Simulation summary

Task: estimate the r²SCAN result for BaCuO2 (P4/mmm).
Answer: calculated band gap 0.00 eV